Calculated properties

Compound  Space group  System  Theory  Remark  Result
aqueous [Ru(HO2)(OH)(H2O)4]⁺  -  octahedral, doublet, ligand bound by 1 O, protonated at O; ligand, in any protonation state: peroxide  ωB97M-V/SMD//B3LYP-D4 with no outer waters  -  Wiberg bond index between Ru and the ligand O atom 0.72; WBI(Ru–OH) 0.69; lowest Ru–OH2 Wiberg bond index 0.25; largest Ru–water Wiberg bond order 0.32
hexagonal titanium  P6₃/mmc  vacancy-assisted Ag migration, occupying the Ti lattice site, associated with a missing Ti atom  DFT-r2SCAN  this method missed its lab check on differences between solutes  diffusion activation energy at the equilibrium vacancy concentration 2.95 eV; activation energy for diffusion with a frozen-in vacancy concentration 0.62 eV